Simulation summary

OS15Zn16 (space group #217)
functional: r²SCAN
shear modulus of elasticity: 36 GPa
Young modulus: 95 GPa

LaOs4B4 (space group P42/n)
functional: r²SCAN+rVV10
net magnetization: 0.0 Bohr magnetons per atom

La3OTl (space group #221)
functional: r²SCAN+rVV10
mass density: 8.19 g/cm^3
energy relative to the most stable decomposition products: -59 meV atom⁻¹
crystal binding energy relative to isolated atoms: 5.15 eV/atom
D(EF): 0.57 per eV per atom

beta-O5V2, gallium interstitial defect (Ga_i)
functional: the study of a defect in HSE06 (on r²SCAN+rVV10's structures)
deepest defect level from the nearest band edge (HSE06): 0.73 eV